DFT results

PBE+D3(BJ) predicts that a 2D form of monoclinic Bi3SbTe6 [Pm, No. 6] (1 monolayer) has an average distance from each atom to its closest neighbor of 3.056 Å, an out-of-plane distance between the outermost atoms of 7.563 Å, a unit-cell edge length a of 4.319 Å and a unit-cell parameter b of 7.493 Å.
PBE predicts that the (100) surface of YPt2Si2 [P4/nmm] (8.4 Å film) has an average distance from each atom to its closest neighbor of 2.535 Å, a film thickness measured between the outermost atomic centers of 6.605 Å and a minimum distance between any two atoms of 2.380 Å.
PBEsol gives monoclinic Ta2TiVC4(010) [C2/m, No. 12] (4.6 Å thick film) an average distance from each atom to its closest neighbor of 2.087 Å, a film thickness measured between the outermost atomic centers of 3.166 Å and a minimum distance between any two atoms of 1.991 Å.
PBEsol predicts that monoclinic Nb2WMo2(100) [C2/m, No. 12] (13.0 Å thick film) has an average distance from each atom to its closest neighbor of 2.656 Å, a film thickness measured between the outermost atomic centers of 11.41 Å and a minimum distance between any two atoms of 2.575 Å.
PBE+D3(BJ) gives a sheet of BiSbSeTe2 [P2/m] (2 layers) an average distance from each atom to its closest neighbor of 3.001 Å, an out-of-plane distance between the outermost atoms of 17.10 Å and an average interlayer spacing of 9.907 Å.
PBEsol gives rhombohedral PtCoSi4(11-20) [R-3m, No. 166] (7.7 Å thick film) an average distance from each atom to its closest neighbor of 2.324 Å, a film thickness measured between the outermost atomic centers of 6.016 Å and a minimum distance between any two atoms of 2.262 Å.
PBEsol gives a (111) film of CoSi2 (about 9 Å thick, with Ta for the outermost Si) an average distance from each atom to its closest neighbor of 2.313 Å, an out-of-plane distance between the outermost atoms of 8.064 Å and a distance from a substituted site to the nearest host atom in the film of 2.371 Å.
LDA predicts that orthorhombic PtNiSi2(010) [Pmc2_1, No. 26] (5.7 Å thick film) has an average distance from each atom to its closest neighbor of 2.285 Å, a film thickness measured between the outermost atomic centers of 4.459 Å and a minimum distance between any two atoms of 2.257 Å.
PBEsol predicts that monoclinic Hg3ZnSe2Te2(010) [Cm, No. 8] (8.7 Å thick film) has an average distance from each atom to its closest neighbor of 2.564 Å, a film thickness measured between the outermost atomic centers of 7.340 Å and a minimum distance between any two atoms of 2.392 Å.
PBE predicts that orthorhombic NiCuAl(110) [Imm2, No. 44] (10.5 Å thick film) has an average distance from each atom to its closest neighbor of 2.469 Å, a film thickness measured between the outermost atomic centers of 8.628 Å and a minimum distance between any two atoms of 2.398 Å.
r²SCAN predicts that hexagonal WMoC2(11-20) [P-6m2, No. 187] (7.2 Å thick film) has an average distance from each atom to its closest neighbor of 2.117 Å, a film thickness measured between the outermost atomic centers of 5.639 Å and a minimum distance between any two atoms of 2.034 Å.
LDA predicts that orthorhombic TiNiGe(100) [Pnma, No. 62] (6.1 Å thick film) has an average distance from each atom to its closest neighbor of 2.323 Å, a film thickness measured between the outermost atomic centers of 5.279 Å and a minimum distance between any two atoms of 2.237 Å.
PBEsol gives NaScSi2O6 pyroxene(001) (5.1 Å thick film) an average distance from each atom to its closest neighbor of 1.708 Å, a film thickness measured between the outermost atomic centers of 5.000 Å and a minimum distance between any two atoms of 1.562 Å.
PBE predicts that rhombohedral ZnHgTe2(11-20) [R3m, No. 160] (9.0 Å thick film) has an average distance from each atom to its closest neighbor of 2.686 Å, a film thickness measured between the outermost atomic centers of 7.614 Å and a minimum distance between any two atoms of 2.628 Å.
PBE predicts that monoclinic Li2ScBiS4(010) [C2/m, No. 12] (3.8 Å thick film) has an average distance from each atom to its closest neighbor of 2.407 Å, a film thickness measured between the outermost atomic centers of 2.390 Å and a minimum distance between any two atoms of 2.379 Å.
PBE gives the (110) surface of NaCr2S4 [P2/m] (9.0 Å film) an average distance from each atom to its closest neighbor of 2.378 Å, a film thickness measured between the outermost atomic centers of 8.008 Å and a minimum distance between any two atoms of 2.236 Å.
PBE gives tetragonal HfVGe(001) [I4/mmm, No. 139] (14.4 Å thick film) an average distance from each atom to its closest neighbor of 2.651 Å, a film thickness measured between the outermost atomic centers of 11.69 Å and a minimum distance between any two atoms of 2.628 Å.
PBEsol gives monoclinic CoPt(001) [C2/m, No. 12] (17.7 Å thick film) an average distance from each atom to its closest neighbor of 2.541 Å, a film thickness measured between the outermost atomic centers of 16.20 Å and a minimum distance between any two atoms of 2.509 Å.
PBEsol predicts that orthorhombic MgHg3ZnTe5(100) [Imm2, No. 44] (9.1 Å thick film) has an average distance from each atom to its closest neighbor of 2.718 Å, a film thickness measured between the outermost atomic centers of 7.529 Å and a minimum distance between any two atoms of 2.592 Å.
PBEsol predicts that orthorhombic ZrTiSi4(110) [F222, No. 22] (4.2 Å thick film) has an average distance from each atom to its closest neighbor of 2.461 Å, a film thickness measured between the outermost atomic centers of 2.997 Å and a minimum distance between any two atoms of 2.387 Å.
PBE predicts that trigonal Al2PAs(11-20) [P3m1, No. 156] (6.0 Å thick film) has an average distance from each atom to its closest neighbor of 2.375 Å, a film thickness measured between the outermost atomic centers of 4.494 Å and a minimum distance between any two atoms of 2.321 Å.
PBEsol gives trigonal Ba2CaF6(11-20) [P-3m1, No. 164] (6.3 Å thick film) an average distance from each atom to its closest neighbor of 2.419 Å, a film thickness measured between the outermost atomic centers of 4.309 Å and a minimum distance between any two atoms of 2.224 Å.
PBE predicts that w-boron nitride(11-20) [P6_3mc, No. 186] (8.9 Å thick film) has an average distance from each atom to its closest neighbor of 1.512 Å, a film thickness measured between the outermost atomic centers of 7.578 Å and a minimum distance between any two atoms of 1.417 Å.
PBE gives the (001) surface of IrCo2 [C2/c] (6.3 Å film) an average distance from each atom to its closest neighbor of 2.520 Å, a film thickness measured between the outermost atomic centers of 4.122 Å and a minimum distance between any two atoms of 2.503 Å.